Simulation summary

crystal & case & theory & remark & quadrupole coupling C_Q of ¹⁷O [MHz] \\
\hline
amorphous In-Ga-Zn oxide (In:Ga:Zn = 1:2:1) & O atom (bonded to 2 In and 1 Zn at 1.93 to 2.12 Å), defect-free, quenched sample 2 & HSE06 on r²SCAN geometries & such values missed their lab check; a learned potential made the glass & 4.44 \\